At the RPBE level, Si at the Σ5 (210)[001] symmetric tilt grain boundary in fcc Cu (one solute atom per 0.86 nm²) (remark: the same calculation in r2SCAN missed its lab check) shows a segregation energy at the most stable site, relative to a substitutional site in bulk Cu (negative = favorable segregation) of -0.35 eV.